Computed values

[ωB97M-V//ωB97X-D3(BJ)] reaction BCl(OH)⁺(g) → BCl⁺(g) + OH(g) (remark: not checked against measurements): energy of dissociation at 0 K = 7.54 eV